Computed values

ZnGaInO<sub>4</sub> [P2/m, No. 10], Ga-site Cr (Cr<sub>Ga</sub>), Ga and Zn ordered in rows, charge +1, spin 1, about Cs symmetry, nucleus: Ga with 4 O at 1.87 to 1.88 Å, 3.18 Å from the atom with the most spin / r²SCAN on HSE06 geometries / ⁶⁹Ga quadrupole coupling constant: 9.06 MHz / spin density integrated over the atom's Voronoi cell: 0.006 electrons
wurtzite GaN [P63mc], N on Ga's site, charge +1, spin 1/2, about C3v symmetry, nucleus: Ga with 4 N at 1.91 to 2.04 Å, 2.91 Å from the atom with the most spin, mean of 3 alike / DD-PBE0 on HSE06 geometries / ⁶⁹Ga quadrupole coupling constant: 27.8 MHz / spin density integrated over the atom's Voronoi cell: 0.016 electrons
beta-Ga<sub>2</sub>O<sub>3</sub> [C2/m, No. 12], vacancy–Ti complex (V<sub>Ga</sub>–Ti<sub>Ga</sub>), charge 0, spin 1, on the Ga site with 4 O at a mean 1.84 Å and the Ga site with 4 O at a mean 1.84 Å, about C2h symmetry, nucleus: Ga with 6 O at 1.92 to 2.08 Å, 1.98 Å from the atom with the most spin, mean of 4 alike / PBEsol on HSE06 geometries / ⁶⁹Ga quadrupole coupling constant: 10.9 MHz / spin density integrated over the atom's Voronoi cell: -0.006 electrons